bixbyite diindium trioxide (Ia-3), Li_In defect, S = 1/2 center of charge -1 and roughly C1 symmetry, on the In site coordinated by 6 O at 2.19 Å on average | DD-PBE0 on HSE06 geometries (remark: this charge is never the stable one) | net unpaired spin on all indium atoms combined -0.02 electrons | net unpaired spin on all lithium atoms combined 0.00 electrons | net unpaired spin on all oxygen atoms combined 1.02 electrons